With PBE+D3(BJ), we obtain for a 2D form of BiSbSeTe<sub>2</sub> [R3m] (2 layers) a mean electron effective mass of 0.08 m_e. With LDA, we obtain for BaSr3F8 [Pm-3m] (remark: doubtful: it includes the strain energy of another functional's geometry) an energy of mixing from BaF2 and SrF2 in the Fm-3m structure of 12.80 meV/atom.